CuB₃SeS₃ (C2/m, no. 12) by HSE => calculated E_g 1.20 eV